First-principles data

1. free-standing (100) slab of polar orthorhombic (Pca21) HfO2 with 6 cation layers, polar axis c, 1×2 cell, bare, doped with 2 Sm for Hf and 1 O vacancy per 51 Å² cell, dopants in the second cation layer: r²SCAN+rVV10 (remark: not checked against measurements) average effective coordination number of Sm 5.9, average bond length around samarium 2.302 Å, mean QTAIM charge of Sm 2.10 e, Sm–Sm nearest-neighbour separation 3.58 Å, shortest Sm–V_O distance 1.98 Å, mean bond-vector change far from the dopant atoms 0.02 Å